Simulation summary

GGA-PBEsol gives the (100) surface of MoCr3Rh4 [I4/mmm] (3.7 Å film) (remark: not the ground state; doubtful: the run may have ended in a false, metastable or unconverged electronic or spin state) a net spin moment of 0.89 μ_B/atom. r²SCAN predicts that carbon incorporated on the selenium sublattice (site 3 of 3) in wurtz-stannite MgCu2SiSe4 (1 out of 16) has a theoretical largest Eg near the Fermi energy of 1.483 eV and a theoretical occupied-unoccupied gap of 0.041 eV. GW (G0W0@r²SCAN) predicts that lead incorporated on the silicon sublattice (site 5 of 5) in monoclinic ordered Si0.5Ge0.1Sn0.4 [C2] (1 out of 15) has a theoretical largest Eg near the Fermi energy of 0.480 eV and a theoretical occupied-unoccupied gap of 0.480 eV. BEEF-vdW gives silver incorporated on the rhodium sublattice in orthorhombic Ca2RhPdSn4 [Amm2] (1 out of 4) a density of states within about 0.4 eV of the Fermi energy of 0.382 states/eV per atom. r²SCAN+SOC predicts that a neutral Te interstitial in CsTe4 [P21/c] (40-atom cell, Cs-rich) (remark: doubtful: it includes the strain energy of another functional's geometry) has an energy of formation of 1.53 eV. GGA-PBEsol gives a (010)-oriented surface of monoclinic potassium cyanide [Cc] (thickness t = 10.9 Å) a mean nearest-neighbour distance of 1.708 Å, a film thickness measured between the outermost atomic centers of 8.907 Å and a shortest interatomic contact of 1.175 Å. r²SCAN predicts that bismuth incorporated on the niobium sublattice in rhombohedral Hf3NbN4 [R-3m] (1 out of 4) has an a-axis length of 3.204 Å, a c-axis lattice parameter of 31.85 Å, a mean dopant–neighbour distance over the 6 closest atoms of 2.423 Å and a change in average atomic volume of 3.601 %. HSEsol predicts that tetragonal CsLiMgS2 [I-4m2] has a theoretical bandgap energy of 4.24 eV. HSE predicts that a thin film exposing the (010) face of CN (thickness ≈ 11 Å) (remark: doubtful) has a vacuum work function of 4.15 eV. HSE gives cobalt incorporated on the germanium sublattice in hexagonal Hf5Ge3 [P6_3/mcm] (1 out of 12) (remark: doubtful) a substitution energy E_sub of 2.50 eV. HSE gives trigonal SrRh2O6 [P-31m] a density of states within about 0.4 eV of the Fermi energy of 0.262 states/eV per atom, a spin polarisation near the Fermi level of -99.99 % and a maximum local spin moment of 0.886 Bohr magnetons. SevenNet-l3i5 (machine-learned potential) gives neutral antisite sulfur on the thallium sublattice in monoclinic NaTlS3 [Cm] (30-atom cell, chemical potentials of the pure elements) an energy of formation of 1.16 eV.